DFT results

gaseous ZnF(OH), name: fluoro(hydroxo)zinc
functional: ωB97X-D3(BJ)
r(Zn-F): 1.744 Å
r(Zn-O): 1.762 Å
F–Zn–O interatomic angle: 176 °

gaseous ZnF2, name: zinc difluoride
functional: ωB97X-D3(BJ)
central atom–ligand distance d(Zn–F): 1.738 Å
F-Zn-F bond angle: 180 °

product-side complex on the gas-phase ligand-exchange pathway from GaF3 + Zn(C2H5)2 to Ga(C2H5)F2 + Zn(C2H5)F, multiplicity = 1
functional: ωB97X-D3(BJ)
r_Zn–F (bond formed during the reaction): 1.98 Å
Zn-F Mayer bond order (bond formed by the reaction): 0.38